Simulation summary

- orthorhombic Al₃AsS₃ in No. 25: r²SCAN volumetric mass density 2.66 g/cm^3, energy above the lowest-energy combination of other phases 25 meV/atom, cohesive energy 4.26 eV atom⁻¹
- tetragonal KCu₂S₂ in No. 139: rev-vdW-DF2 volumetric mass density 4.04 g/cm^3, energy above the lowest-energy combination of other phases -11 meV/atom, density of states at the Fermi level 0.62 per eV per atom
- orthorhombic Hg₃Ga₂Te₅I₂ in No. 38: r²SCAN+rVV10 volumetric mass density 6.55 g/cm^3, energy above the lowest-energy combination of other phases 25 meV/atom, cohesive energy 2.29 eV atom⁻¹
- cubic Ca₃HgN in No. 221: r²SCAN volumetric mass density 4.79 g/cm^3, cohesive energy 3.07 eV atom⁻¹, density of states at the Fermi level 0.51 per eV per atom
- Sr3Zr2O7 in I4/mmm: r²SCAN+rVV10 volumetric mass density 5.20 g/cm^3, energy above the lowest-energy combination of other phases 41 meV/atom, cohesive energy 6.66 eV atom⁻¹
- K3Ta3O6(BO3)2 in P-62m: r²SCAN volumetric mass density 5.54 g/cm^3, energy above the lowest-energy combination of other phases -16 meV/atom, cohesive energy 6.51 eV atom⁻¹; vs measured: density 5.61 g/cm³ (single crystal, measured density)
- Ba2Hg2As in R-3m: r²SCAN volumetric mass density 7.25 g/cm^3, energy above the lowest-energy combination of other phases -18 meV/atom, cohesive energy 2.49 eV atom⁻¹, density of states at the Fermi level 0.46 per eV per atom
- Sc3B4S in R-3m: r²SCAN volumetric mass density 3.71 g/cm^3, energy above the lowest-energy combination of other phases 66 meV/atom, cohesive energy 6.12 eV atom⁻¹, density of states at the Fermi level 0.34 per eV per atom
- CaPtCd in P-62m: r²SCAN volumetric mass density 8.73 g/cm^3, energy above the lowest-energy combination of other phases -17 meV/atom, cohesive energy 3.74 eV atom⁻¹, density of states at the Fermi level 0.30 per eV per atom
- monoclinic BaCo₂O₄ in No. 11: r²SCAN+U volumetric mass density 6.14 g/cm^3
- tetragonal MoCrB₂ in No. 109: PBE volumetric mass density 7.47 g/cm^3, energy above the lowest-energy combination of other phases 31 meV/atom, cohesive energy 6.23 eV atom⁻¹, density of states at the Fermi level 0.47 per eV per atom
- RbNbB6O12 in R-3c: r²SCAN+rVV10 volumetric mass density 3.18 g/cm^3, energy above the lowest-energy combination of other phases 38 meV/atom, cohesive energy 6.63 eV atom⁻¹
- monoclinic KHf₂S₄ in No. 10: r²SCAN+rVV10 volumetric mass density 5.07 g/cm^3, energy above the lowest-energy combination of other phases -10 meV/atom, cohesive energy 5.62 eV atom⁻¹, density of states at the Fermi level 0.31 per eV per atom
- triclinic Ni₄Ge₃P₉ in No. 1, spin polarisation off: r²SCAN volumetric mass density 4.92 g/cm^3, cohesive energy 4.07 eV atom⁻¹, density of states at the Fermi level 0.302 per eV per atom
- KNaBi2S4 in C2/m: r²SCAN volumetric mass density 4.91 g/cm^3, cohesive energy 3.18 eV atom⁻¹
- rhombohedral Na₂Li₂MgP₂ in No. 166: r²SCAN+rVV10 volumetric mass density 1.97 g/cm^3, cohesive energy 2.69 eV atom⁻¹
- rhombohedral Na₂TaNbO₆ in No. 146: r²SCAN volumetric mass density 5.39 g/cm^3, energy above the lowest-energy combination of other phases 16 meV/atom, cohesive energy 6.16 eV atom⁻¹
- tetragonal Ra₂BaI₃F₃ in No. 129: r²SCAN volumetric mass density 6.17 g/cm^3, energy above the lowest-energy combination of other phases 2 meV/atom, cohesive energy 4.42 eV atom⁻¹
- TlBi3O4Br2 in Amm2: r²SCAN volumetric mass density 8.21 g/cm^3, energy above the lowest-energy combination of other phases 7 meV/atom, cohesive energy 3.52 eV atom⁻¹
- monoclinic Hg₂Sb₄O₅Br₄ in No. 5: r²SCAN volumetric mass density 5.48 g/cm^3, cohesive energy 3.09 eV atom⁻¹
- tetragonal KCdAs in No. 129: r²SCAN+rVV10 volumetric mass density 4.65 g/cm^3, energy above the lowest-energy combination of other phases -116 meV/atom, cohesive energy 2.33 eV atom⁻¹
- KLuZn2Ge2 in P-3m1: r²SCAN volumetric mass density 5.88 g/cm^3, energy above the lowest-energy combination of other phases 7 meV/atom, cohesive energy 3.08 eV atom⁻¹, density of states at the Fermi level 0.18 per eV per atom
- orthorhombic Cs₂Te₂O₅ in No. 38: r²SCAN volumetric mass density 4.96 g/cm^3, energy above the lowest-energy combination of other phases 27 meV/atom, cohesive energy 3.67 eV atom⁻¹
- cubic ThPb₃ in No. 221: r²SCAN volumetric mass density 12.09 g/cm^3, energy above the lowest-energy combination of other phases 0 meV/atom, cohesive energy 3.92 eV atom⁻¹, density of states at the Fermi level 0.76 per eV per atom; vs measured: density 12.38 g/cm³ (L12, 298 K, X-ray powder diffraction)
- monoclinic LiBiI₄ in No. 13: r²SCAN+rVV10 volumetric mass density 5.37 g/cm^3, energy above the lowest-energy combination of other phases -10 meV/atom, cohesive energy 2.47 eV atom⁻¹
- PbFCl-type CaHBr: r²SCAN+rVV10 volumetric mass density 3.47 g/cm^3, energy above the lowest-energy combination of other phases -42 meV/atom, cohesive energy 3.56 eV atom⁻¹; vs measured: density 3.41 g/cm³ (PbFCl type)
- orthorhombic TiB in No. 62: r²SCAN volumetric mass density 4.60 g/cm^3, energy above the lowest-energy combination of other phases -19 meV/atom, cohesive energy 6.33 eV atom⁻¹, density of states at the Fermi level 0.45 per eV per atom; vs measured: density 4.56 g/cm³ (orthorhombic, theoretical density), cohesive energy 279 kcal/mol (298 K)
- hexagonal SrZn₅ in No. 191: r²SCAN volumetric mass density 6.31 g/cm^3, energy above the lowest-energy combination of other phases 27 meV/atom, cohesive energy 1.76 eV atom⁻¹, density of states at the Fermi level 0.33 per eV per atom
- rhombohedral Li₂BiCuI₆ in No. 146: r²SCAN+D4 volumetric mass density 4.99 g/cm^3
- trigonal Ba₃Ga₃NbSi₂O₁₄ in No. 150: r²SCAN volumetric mass density 5.03 g/cm^3, energy above the lowest-energy combination of other phases -14 meV/atom, cohesive energy 5.93 eV atom⁻¹
- monoclinic Ba₃Ga₂Se₆ in No. 15: r²SCAN+rVV10 volumetric mass density 5.16 g/cm^3, energy above the lowest-energy combination of other phases 10 meV/atom, cohesive energy 4.31 eV atom⁻¹
- tetragonal LiMoAlSi in No. 129: PBEsol volumetric mass density 4.90 g/cm^3, density of states at the Fermi level 0.13 per eV per atom